1. Cr1 Te1(103) slab (P4$_{2}$/mmc): r²SCAN surface energy 0.37 J/m2